| crystal | space group | functional | result |
|---|---|---|---|
| InAsS₃ | Cm | DFT-HSE06 | calculated smallest direct gap 2.00 eV |
| ZnInSbSe | R3m | DFT-HSE06 | calculated smallest direct gap 0.20 eV; calculated energy gap including spin-orbit interaction 0.00 eV |
| Cu11Mn13O32 | C2/m | DFT-HSE06 | calculated smallest direct gap 0.76 eV |
| CrP3O9 | Cc | DFT-HSE06 | calculated smallest direct gap 5.21 eV; mass per unit volume 2.99 g/cm^3; formation energy ΔEcp relative to the most competing phases 20 meV atom⁻¹ |